DFT results

Compound & Space group & Case & Functional & Result \\
\hline
hexagonal YPdIn & #189 & - & r2SCAN & r2SCAN resistivity of a square wire of width 8 nm at room temperature, including any spin-orbit correction 33.0 micro-ohm cm; r2SCAN Drude scattering time τ of electrons at room temperature, including any SOC correction 6.9 fs; ρ_ph(77 K) from Ziman's formula (r2SCAN, with any SOC correction) 9.75 micro-ohm cm; r2SCAN plasma energy including any spin-orbit correction 3.77 eV; (1/ρ)(dρ/dT) of the phonon-limited resistivity at room temperature in r2SCAN with any SOC correction 0.348 % per K; r2SCAN electrical resistivity anisotropy ratio (max/min, including any SOC correction) 2.75 \\
orthorhombic SrNi2P4 & #70 & - & r2SCAN & r2SCAN resistivity of a square wire of width 8 nm at room temperature, including any spin-orbit correction 54.7 micro-ohm cm; r2SCAN Drude scattering time τ of electrons at room temperature, including any SOC correction 13.9 fs; ρ_ph(77 K) from Ziman's formula (r2SCAN, with any SOC correction) 5.59 micro-ohm cm; r2SCAN plasma energy including any spin-orbit correction 2.89 eV; (1/ρ)(dρ/dT) of the phonon-limited resistivity at room temperature in r2SCAN with any SOC correction 0.388 % per K; r2SCAN electrical resistivity anisotropy ratio (max/min, including any SOC correction) 1.49 \\
cubic Nb13In3 & #202 & spin-orbit: if heavy & r2SCAN & r2SCAN resistivity of a square wire of width 8 nm at room temperature, including any spin-orbit correction 156.0 micro-ohm cm \\
Mg2NiIn8 & P4/mmm & - & r2SCAN & r2SCAN resistivity of a square wire of width 8 nm at room temperature, including any spin-orbit correction 26.2 micro-ohm cm; r2SCAN Drude scattering time τ of electrons at room temperature, including any SOC correction 6.2 fs; ρ_ph(77 K) from Ziman's formula (r2SCAN, with any SOC correction) 3.66 micro-ohm cm; r2SCAN plasma energy including any spin-orbit correction 6.90 eV; (1/ρ)(dρ/dT) of the phonon-limited resistivity at room temperature in r2SCAN with any SOC correction 0.342 % per K; r2SCAN electrical resistivity anisotropy ratio (max/min, including any SOC correction) 1.42 \\
orthorhombic BaPd2In & #59 & - & r2SCAN & r2SCAN resistivity of a square wire of width 8 nm at room temperature, including any spin-orbit correction 20.2 micro-ohm cm; r2SCAN Drude scattering time τ of electrons at room temperature, including any SOC correction 19.3 fs; ρ_ph(77 K) from Ziman's formula (r2SCAN, with any SOC correction) 2.94 micro-ohm cm; r2SCAN plasma frequency 4.28 eV; (1/ρ)(dρ/dT) of the phonon-limited resistivity at room temperature in r2SCAN with any SOC correction 0.343 % per K; r2SCAN electrical resistivity anisotropy ratio (max/min, including any SOC correction) 6.78 \\
La2InSi2 & Pbam & - & r2SCAN & r2SCAN resistivity of a square wire of width 8 nm at room temperature, including any spin-orbit correction 50.3 micro-ohm cm; r2SCAN Drude scattering time τ of electrons at room temperature, including any SOC correction 12.3 fs; ρ_ph(77 K) from Ziman's formula (r2SCAN, with any SOC correction) 10.01 micro-ohm cm; r2SCAN plasma energy including any spin-orbit correction 2.60 eV; temperature coefficient of the phonon-limited resistivity at room temperature 0.361 % per K; r2SCAN electrical resistivity anisotropy ratio (max/min, including any SOC correction) 3.65 \\
tetragonal ZrNbAg & #129 & - & r2SCAN & r2SCAN resistivity of a square wire of width 8 nm at room temperature, including any spin-orbit correction 32.9 micro-ohm cm; r2SCAN Drude scattering time τ of electrons at room temperature, including any SOC correction 7.5 fs; ρ_ph(77 K) from Ziman's formula (r2SCAN, with any SOC correction) 4.55 micro-ohm cm; r2SCAN plasma energy including any spin-orbit correction 4.81 eV; temperature coefficient of the phonon-limited resistivity at room temperature 0.358 % per K; r2SCAN electrical resistivity anisotropy ratio (max/min, including any SOC correction) 1.65 \\
monoclinic YZrNi2 & #11 & - & r2SCAN & r2SCAN resistivity of a square wire of width 8 nm at room temperature, including any spin-orbit correction 53.0 micro-ohm cm; r2SCAN Drude scattering time τ of electrons at room temperature, including any SOC correction 10.4 fs; ρ_ph(77 K) from Ziman's formula (r2SCAN, with any SOC correction) 8.08 micro-ohm cm; r2SCAN plasma energy including any spin-orbit correction 3.20 eV; (1/ρ)(dρ/dT) of the phonon-limited resistivity at room temperature in r2SCAN with any SOC correction 0.354 % per K; ratio of the largest to the smallest principal resistivity 1.87 \\
trigonal TiNb2C3 & #164 & spin-orbit: if heavy & r2SCAN & r2SCAN resistivity of a square wire of width 8 nm at room temperature, including any spin-orbit correction 34.3 micro-ohm cm \\
FeB-type zirconium monogermanide & - & - & r2SCAN & r2SCAN resistivity of a square wire of width 8 nm at room temperature, including any spin-orbit correction 71.5 micro-ohm cm; r2SCAN Drude scattering time τ of electrons at room temperature, including any SOC correction 32.4 fs; ρ_ph(77 K) from Ziman's formula (r2SCAN, with any SOC correction) 3.65 micro-ohm cm; r2SCAN plasma energy including any spin-orbit correction 2.37 eV; (1/ρ)(dρ/dT) of the phonon-limited resistivity at room temperature in r2SCAN with any SOC correction 0.370 % per K; ratio of the largest to the smallest principal resistivity 1.14 \\
Nb4AlC3 MAX phase & - & - & r2SCAN & r2SCAN resistivity of a square wire of width 8 nm at room temperature, including any spin-orbit correction 53.2 micro-ohm cm; r2SCAN Drude scattering time τ of electrons at room temperature, including any SOC correction 12.3 fs; ρ_ph(77 K) from Ziman's formula (r2SCAN, with any SOC correction) 4.05 micro-ohm cm; r2SCAN plasma energy including any spin-orbit correction 3.06 eV; (1/ρ)(dρ/dT) of the phonon-limited resistivity at room temperature in r2SCAN with any SOC correction 0.425 % per K; r2SCAN electrical resistivity anisotropy ratio (max/min, including any SOC correction) 2.46 \\
tetragonal Ti4N5 & #87 & - & r2SCAN & r2SCAN resistivity of a square wire of width 8 nm at room temperature, including any spin-orbit correction 79.4 micro-ohm cm; r2SCAN Drude scattering time τ of electrons at room temperature, including any SOC correction 4.9 fs; phonon-limited electrical resistivity at 77 K from the Ziman formula 10.97 micro-ohm cm; r2SCAN plasma energy including any spin-orbit correction 3.56 eV; (1/ρ)(dρ/dT) of the phonon-limited resistivity at room temperature in r2SCAN with any SOC correction 0.404 % per K; r2SCAN electrical resistivity anisotropy ratio (max/min, including any SOC correction) 1.40 \\
TcSi & P213 & - & r2SCAN & r2SCAN resistivity of a square wire of width 8 nm at room temperature, including any spin-orbit correction 86.3 micro-ohm cm; τ_Drude(300 K) 7.14 fs; ρ_ph(77 K) from Ziman's formula (r2SCAN, with any SOC correction) 8.50 micro-ohm cm; r2SCAN plasma frequency 3.19 eV; (1/ρ)(dρ/dT) of the phonon-limited resistivity at room temperature in r2SCAN with any SOC correction 0.380 % per K; r2SCAN electrical resistivity anisotropy ratio (max/min, including any SOC correction) 1.00 \\
cubic In3S4 & #227 & - & r2SCAN & r2SCAN resistivity of a square wire of width 8 nm at room temperature, including any spin-orbit correction 165.5 micro-ohm cm; τ_Drude(300 K) 2.68 fs; ρ_ph(77 K) from Ziman's formula (r2SCAN, with any SOC correction) 27.90 micro-ohm cm; r2SCAN plasma frequency 3.55 eV; (1/ρ)(dρ/dT) of the phonon-limited resistivity at room temperature in r2SCAN with any SOC correction 0.352 % per K; r2SCAN electrical resistivity anisotropy ratio (max/min, including any SOC correction) 1.00 \\
Ti6C5 & C2/m & - & r2SCAN & r2SCAN resistivity of a square wire of width 8 nm at room temperature, including any spin-orbit correction 28.6 micro-ohm cm; r2SCAN Drude scattering time τ of electrons at room temperature, including any SOC correction 25.2 fs; ρ_ph(77 K) from Ziman's formula (r2SCAN, with any SOC correction) 0.55 micro-ohm cm; r2SCAN plasma energy including any spin-orbit correction 3.46 eV; (1/ρ)(dρ/dT) of the phonon-limited resistivity at room temperature in r2SCAN with any SOC correction 0.543 % per K; ratio of the largest to the smallest principal resistivity 1.35 \\
orthorhombic Tb2Ni2In & #65 & - & r2SCAN & r2SCAN resistivity of a square wire of width 8 nm at room temperature, including any spin-orbit correction 19.0 micro-ohm cm; τ_Drude(300 K) 12.8 fs; ρ_ph(77 K) from Ziman's formula (r2SCAN, with any SOC correction) 3.89 micro-ohm cm; r2SCAN plasma frequency 4.37 eV; (1/ρ)(dρ/dT) of the phonon-limited resistivity at room temperature in r2SCAN with any SOC correction 0.349 % per K; r2SCAN electrical resistivity anisotropy ratio (max/min, including any SOC correction) 3.41 \\
Ti3PN & Cmcm & - & r2SCAN & r2SCAN resistivity of a square wire of width 8 nm at room temperature, including any spin-orbit correction 35.7 micro-ohm cm; r2SCAN Drude scattering time τ of electrons at room temperature, including any SOC correction 16.0 fs; ρ_ph(77 K) from Ziman's formula (r2SCAN, with any SOC correction) 2.17 micro-ohm cm; r2SCAN plasma energy including any spin-orbit correction 3.07 eV; (1/ρ)(dρ/dT) of the phonon-limited resistivity at room temperature in r2SCAN with any SOC correction 0.439 % per K; r2SCAN electrical resistivity anisotropy ratio (max/min, including any SOC correction) 2.43 \\
orthorhombic CaAgGa & #62 & - & r2SCAN & r2SCAN resistivity of a square wire of width 8 nm at room temperature, including any spin-orbit correction 38.0 micro-ohm cm; r2SCAN Drude scattering time τ of electrons at room temperature, including any SOC correction 10.7 fs; ρ_ph(77 K) from Ziman's formula (r2SCAN, with any SOC correction) 5.39 micro-ohm cm; r2SCAN plasma energy including any spin-orbit correction 4.05 eV; (1/ρ)(dρ/dT) of the phonon-limited resistivity at room temperature in r2SCAN with any SOC correction 0.349 % per K; r2SCAN electrical resistivity anisotropy ratio (max/min, including any SOC correction) 1.75 \\
tetragonal Ni4Zn3Si & #123 & - & r2SCAN & r2SCAN resistivity of a square wire of width 8 nm at room temperature, including any spin-orbit correction 22.2 micro-ohm cm; τ_Drude(300 K) 19.4 fs; ρ_ph(77 K) from Ziman's formula (r2SCAN, with any SOC correction) 1.21 micro-ohm cm; r2SCAN plasma frequency 5.48 eV; (1/ρ)(dρ/dT) of the phonon-limited resistivity at room temperature in r2SCAN with any SOC correction 0.370 % per K; r2SCAN electrical resistivity anisotropy ratio (max/min, including any SOC correction) 1.31 \\
C14 Laves phase Li2Ca & #194 & spin-orbit: if heavy & r2SCAN & r2SCAN resistivity of a square wire of width 8 nm at room temperature, including any spin-orbit correction 20.9 micro-ohm cm \\
LaYPd4 & F-43m & spin-orbit: if heavy & r2SCAN & r2SCAN resistivity of a square wire of width 8 nm at room temperature, including any spin-orbit correction 89.6 micro-ohm cm \\
Ni2ZnB & C2/m & - & r2SCAN & r2SCAN resistivity of a square wire of width 8 nm at room temperature, including any spin-orbit correction 19.5 micro-ohm cm; r2SCAN Drude scattering time τ of electrons at room temperature, including any SOC correction 16.2 fs; ρ_ph(77 K) from Ziman's formula (r2SCAN, with any SOC correction) 1.71 micro-ohm cm; r2SCAN plasma energy including any spin-orbit correction 4.76 eV; temperature coefficient of the phonon-limited resistivity at room temperature 0.394 % per K; r2SCAN electrical resistivity anisotropy ratio (max/min, including any SOC correction) 2.66 \\
orthorhombic molybdenum monophosphide & #62 & - & r2SCAN & r2SCAN resistivity of a square wire of width 8 nm at room temperature, including any spin-orbit correction 44.1 micro-ohm cm; τ_Drude(300 K) 9.6 fs; ρ_ph(77 K) from Ziman's formula (r2SCAN, with any SOC correction) 4.69 micro-ohm cm; r2SCAN plasma frequency 3.46 eV; (1/ρ)(dρ/dT) of the phonon-limited resistivity at room temperature in r2SCAN with any SOC correction 0.389 % per K; r2SCAN electrical resistivity anisotropy ratio (max/min, including any SOC correction) 2.21 \\
orthorhombic Ti3SiO & #63 & - & r2SCAN & r2SCAN resistivity of a square wire of width 8 nm at room temperature, including any spin-orbit correction 36.0 micro-ohm cm; r2SCAN Drude scattering time τ of electrons at room temperature, including any SOC correction 17.3 fs; ρ_ph(77 K) from Ziman's formula (r2SCAN, with any SOC correction) 2.31 micro-ohm cm; r2SCAN plasma energy including any spin-orbit correction 3.07 eV; temperature coefficient of the phonon-limited resistivity at room temperature 0.425 % per K; r2SCAN electrical resistivity anisotropy ratio (max/min, including any SOC correction) 2.70 \\